First-principles data

compound, symmetry, case, functional, remark, result
4H-SiC, P63mc, "Mg on Si's site next to a vacancy of Si, on the hexagonal site of Si and the quasi-cubic site of Si, net spin 2 μB at charge -2 and 3 μB at charge -3", DD-r2SCAN, the same atoms are lower as another defect; the spin is unsure; may be a broken-symmetry spin state; the pair isn't bound at some charges; such values missed their lab check, "Franck–Condon energy EFC in final charge state -2, from the ground-state geometry of initial charge state -3 0.26 eV; Huang-Rhys parameter for charge state -2, from the relaxed geometry of charge state -3 3.8; effective phonon energy ħΩ in charge state -2, along the -2/-3 configuration coordinate 55 meV; Franck–Condon energy EFC in final charge state -3, from the ground-state geometry of initial charge state -2 0.25 eV; Huang-Rhys parameter for charge state -3, from the relaxed geometry of charge state -2 3.7; effective phonon energy ħΩ in charge state -3, along the -2/-3 configuration coordinate 54 meV"
SiH2(NEt2)2 adsorbed on bare Cu2O(111), -, "coverage 0.81 per nm², intact", HSE06-D3//r2SCAN+rVV10, "not checked against measurements; at best metastable, as a reacted form is lower in r2SCAN+rVV10", Ead (negative values indicate attraction to the surface) -2.38 eV
SiMe2(NMe2)2 adsorbed on α-cristobalite SiO2(101) with 4.9 F per nm², -, "coverage 0.61 per nm², intact", r2SCAN+rVV10, -, net Bader charge of the adsorbate 0.11 e; ΔE_vac on adsorption -1.14 eV
uncovered AlN(10-10) substrate, -, "recoil ejection of Al from the surface, kick 25° from the outward normal at a random open azimuth to the Al atom, which has 3 Al-N bonds to the surface and lies 0.21 Å below the highest atom, 0.93 nm² cell at 0 K, one trajectory after a recoil of 15.51 eV", r2SCAN molecular dynamics, -, magnetic moment from the spin density inside the Al's atomic spheres at a simulation time of 55.62 fs 0.01 μB; magnetic moment from the spin density inside the Al's atomic spheres at a simulation time of 67.84 fs 0.01 μB; magnetic moment from the spin density inside the Al's atomic spheres at a simulation time of 83.01 fs 0.05 μB